| Crystal | System | Method | Remark | Result |
|---|---|---|---|---|
| regular near-interface Si–Si bond in SiO2/Si0.75Ge0.25(001) (Si0.75Ge0.25 pseudomorphic to Si) | Si0.75Ge0.25 side of interface 1, d = 1.6 Å, NN = 1 O + 3 Si | HISS | one site in one model; the same calculation in HSE06 missed its lab check | effective electron correlation energy, U_eff, of the defect in charge state +1 -0.83 eV |
| Si vacancy close to the Si(001)/SiO2 interface in model no. 3 | 4.8 Å on the Si side of interface 2, site bonded to 4 Si atoms | DFT (r2SCAN) | one site in one model; a nearby site is lower; a lower state of another sort isn't counted; not converged with the cell's size; the same calculation in HSE06 missed its lab check | effective electron correlation energy, U_eff, of the defect in charge state +1 0.23 eV |
| vacant Si site near the interface between a pseudomorphic Si0.5Ge0.5 layer and its Si(001) substrate | Si0.5Ge0.5 side of interface 1, d = 0.7 Å, NN = 2 Ge + 2 Si | DFT (r2SCAN) | one site in one model; the same calculation in HSE06 missed its lab check | effective electron correlation energy, U_eff, of the defect in charge state -1 0.28 eV |
| O interstitial in amorphous In-Ga-Zn-O (In:Ga:Zn = 2:1:1) | peroxo site, q = 0 geometry: d(O–Ga) = 2.09 Å, d(O–In) = 2.29 Å, d(O′–In) = 2.18 and 2.19 Å | hybrid DFT (HSE06) | a learned potential made the glass; not checked against measurements, and a related check on crystals missed; a single hole may be bound too weakly; one site in one model | correlation energy U -0.56 eV |
| nitrogen-on-oxygen substitutional defect in amorphous indium-gallium-zinc oxide (In:Ga:Zn molar ratio of 1:3:2) | O site, original bond lengths 1.82 Å (Ga) and 1.99, 2.00, 2.02 Å (Zn) | hybrid DFT (HSE06) | a learned potential made the glass; not checked against measurements, and a related check on crystals missed; a single hole may be bound too weakly; one site in one model | correlation energy U -0.32 eV |
| interstitial O in a-InGaZnO4 cooled at a rate of 270 K ps⁻¹ | at a site where it rests at charge 0 as a peroxide ion, with O bonded to Ga at 2.05 Å, and O bonded to Zn at 1.98 Å, In at 2.28 Å, In at 2.29 Å | HISS | a learned potential made the glass; not checked against measurements, and a related check on crystals missed; a single hole may be bound too weakly; one site in one model; includes a lasting rearrangement of the glass; a lower form of another sort isn't counted | correlation energy U -0.69 eV |
| one N atom replacing one O atom in amorphous In-Zn oxide (In:Zn atomic ratio 1:2) | oxygen site, original nearest neighbors: Zn 1.88 Å, In 2.03 Å, In 2.05 Å | DFT (r2SCAN) | a learned potential made the glass; not checked against measurements, and a related check on crystals missed; a single hole may be bound too weakly; one site in one model | correlation energy U 0.29 eV |
| peroxide O-O bond arising from self-trapping of holes (net charge +2) in the amorphous In2O3 network | within a few Å of a VBM O site, initial bonds: O–In 2.09 Å, O–In 2.15 Å, O–In 2.25 Å | DFT (r2SCAN) | a learned potential made the glass; not checked against measurements, and a related check on crystals missed; a single hole may be bound too weakly; one site in one model; includes a lasting rearrangement of the glass | correlation energy U -0.28 eV |
| molecular O2 interstitial defect in amorphous InGaO (In/Ga = 1/5) | site: beside a void, form at q = 0: triplet O2, metal bonds: none on either O | HISS | a learned potential made the glass; not checked against measurements, and a related check on crystals missed; one site in one model; includes a lasting rearrangement of the glass | correlation energy U 0.26 eV |
| H_i near the a-Al2O3/a-InGa3Zn2O8 interface | depth of 2.6 Å in amorphous Al2O3 from interface 1, 1 O neighbor(s) in charge state +1, 1 Al neighbor(s) in charge state -1 | HISS | one site in one model; the same calculation in HSE06 missed its lab check | effective electron correlation energy, U_eff, of the defect in charge state 0 -3.54 eV |
| peroxide O-O dimer (self-trapped holes, defect charge +2) in amorphous Ga-Zn-O (1:5 Ga:Zn) | within a few Å of an O site at EV, original Zn–O bond distances 1.91/1.92/2.06/2.08 Å | DD-PBE0 | a learned potential made the glass; not checked against measurements, and a related check on crystals missed; a single hole may be bound too weakly; one site in one model; a lower form of another sort isn't counted | correlation energy U -0.53 eV |
| peroxide O-O dimer (self-trapped holes, defect charge +2) in amorphous In-Ga-O (2:1 In:Ga) | localized within a few Å of an O site at the valence band maximum, originally coordinated by one Ga (1.88 Å) and two In (2.09, 2.55 Å) | hybrid DFT (HSE06) | a learned potential made the glass; not checked against measurements, and a related check on crystals missed; a single hole may be bound too weakly; one site in one model | correlation energy U -0.72 eV |
| interstitial O2 molecule in amorphous In-Ga-Zn oxide (In:Ga:Zn = 10:1:1) | site: beside a void, species at charge 0: triplet O2, metal bonds: In at 2.64 Å for one O, none for the other O | HSE06 (relaxed in HSE06) | a learned potential made the glass; not checked against measurements, and a related check on crystals missed; one site in one model; includes a lasting rearrangement of the glass | correlation energy U -0.09 eV |
| near-interface carbon interstitial in SiO2/4H-SiC(11-20) | 4.7 Å deep in a-SiO2 from interface 1, coordination 2 O + 1 Si (q = +2), 1 O + 2 Si (q = -2) | TASK | one site in one model; includes a wider rearrangement of the stack; the defect moves or rebonds away from this site; not converged with the cell's size; the same calculation in HSE06 missed its lab check | effective electron correlation energy, U_eff, of the defect in charge state +1 -1.44 eV; effective electron correlation energy, U_eff, of the defect in charge state 0 2.69 eV |
| N on O's site in amorphous In-Ga-Zn oxide (In:Ga:Zn = 3:2:1) | at an O site originally bonded to Ga at 1.86 Å, Ga at 1.95 Å, In at 2.15 Å | DFT (r2SCAN) | a learned potential made the glass; not checked against measurements, and a related check on crystals missed; a single hole may be bound too weakly; one site in one model | correlation energy U 0.35 eV |
| molecular O2 interstitial defect in amorphous GaZnO (Ga/Zn = 1/1) | void-adjacent site where it sits as triplet O2 in charge state 0, one O not bonded to any metal, the other bonded to Zn at 2.39 Å | HSE06 (relaxed in HSE06) | a learned potential made the glass; not checked against measurements, and a related check on crystals missed; one site in one model | correlation energy U 0.67 eV |
| nitrogen-on-oxygen substitutional defect in amorphous indium-gallium-zinc oxide (In:Ga:Zn molar ratio of 1:4:1) | O site originally coordinated by two Ga at 1.87 and 2.10 Å and one In at 2.18 Å | DFT (r2SCAN) | a learned potential made the glass; not checked against measurements, and a related check on crystals missed; a single hole may be bound too weakly; one site in one model | correlation energy U 1.33 eV |
| interstitial O in amorphous Ga2O3 | at a site where it rests at charge 0 as a peroxide ion, with O bonded to Ga at 1.93 Å, Ga at 1.96 Å, and O bonded to Ga at 2.03 Å, Ga at 2.12 Å | DD-PBE0 | a learned potential made the glass; not checked against measurements, and a related check on crystals missed; a single hole may be bound too weakly; one site in one model; a lower form of another sort isn't counted | correlation energy U -1.12 eV |
| near-interface V_O in a HfO2/SiO2/Si(001) heterostructure | within the amorphous HfO2 layer, at a distance of 2.7 Å from its first boundary with SiO2 (interface 2), site with 3 nearest-neighbor Hf | TASK | one site in one model; a lower structure may be missing; the same calculation in HSE06 missed its lab check | effective electron correlation energy, U_eff, of the defect in charge state +1 0.21 eV |
| O interstitial in an amorphous In-Ga mixed oxide (In:Ga = 1:1 by moles of metal) | at a site where it rests at charge 0 as a peroxide ion, with O bonded to In at 2.24 Å, In at 2.39 Å, In at 2.63 Å, and O bonded to In at 2.13 Å, In at 2.17 Å, Ga at 2.34 Å | DD-PBE0 | a learned potential made the glass; not checked against measurements, and a related check on crystals missed; a single hole may be bound too weakly; one site in one model; a lower form of another sort isn't counted | correlation energy U -0.99 eV |
| nitrogen-on-oxygen substitutional defect in amorphous indium-gallium-zinc oxide (In:Ga:Zn molar ratio of 3:1:2) | O site, d(In–O) = 2.07, 2.13, 2.15 Å in the defect-free cell | HISS | a learned potential made the glass; not checked against measurements, and a related check on crystals missed; a single hole may be bound too weakly; one site in one model; includes a lasting rearrangement of the glass | correlation energy U 1.53 eV |
| O interstitial in amorphous In-Ga-Zn-O (In:Ga:Zn = 1:2:1) | site relaxing to an O–O peroxide dimer in the 0 charge state, with neighbors Ga at 1.87 Å and Zn at 2.22 Å on one end, Zn at 1.96 Å and In at 2.15 Å on the other | DD-PBE0 | a learned potential made the glass; not checked against measurements, and a related check on crystals missed; a single hole may be bound too weakly; one site in one model | correlation energy U -1.44 eV |
| N on O's site in amorphous In-Ga oxide (In:Ga = 1:2) | at an O site originally bonded to Ga at 1.89 Å, Ga at 2.10 Å, In at 2.21 Å, In at 2.24 Å | DFT (r2SCAN) | a learned potential made the glass; not checked against measurements, and a related check on crystals missed; a single hole may be bound too weakly; one site in one model | correlation energy U -0.30 eV |
| near-interface V_O, monoclinic HfO2(001) on amorphous SiO2 | 3.4 Å into monoclinic HfO2 from interface 1, site bonded to 3 Hf | TASK | one site in one model; the same calculation in HSE06 missed its lab check | effective electron correlation energy, U_eff, of the defect in charge state -1 -0.62 eV |